optB86b-vdW on r²SCAN geometries run on Ni₂Si (space group Pnma), Pt solute, chemical potentials bounded by the elemental phases or spontaneous vacancy formation, competing compounds not considered (remark: not checked against measurements; this route is in doubt) finished: equilibrium interstitial diffusion activation energy Q in the Ni-rich limit, measured from its lowest-energy site = 4.06 eV, equilibrium interstitial diffusion activation energy Q in the Si-rich limit, measured from its lowest-energy site = 4.87 eV
HSE run on corundum (Al₂O₃), Y–C defect pair (Y_Al–C_Al), ground-state structure at each charge state q (remark: not checked against measurements) finished: minimum eigenvalue of the elastic dipole tensor P(q = +1), electron chemical potential at the VBM (positive for a defect that expands the host) = 15.9 eV, elastic dipole tensor, middle principal component, q = +1, EF at VBM, positive if the defect expands the lattice = 22.5 eV, maximum eigenvalue of the elastic dipole tensor Pij for q = +1 and EF = E_VBM (positive = expansive) = 35.1 eV